* Li4Mn7O16 (R-3m): r2SCAN+U mean atomic volume 10.2 Å^3/atom